Within hybrid DFT (HSE06), TaNb2Mo4W4 in C2/m (remark: doubtful: it includes the strain energy of another functional's geometry) is found to have an excess enthalpy over a mechanical mixture of C2/m TaNb2W8 and C2/m TaNb2Mo8 of -17.27 meV per atom.